Computed values

1. (2×1) Si(100) with F on every dimer atom, one each, etch step (*Si)SiF3 + HF(g) → *SiH + SiF4(g) (HF breaking the last Si-Si back bond; once the site has reacted with 2 F2), 1.18 nm² cell: r2SCAN+rVV10 length of the new Si-H bond in the product 1.48 Å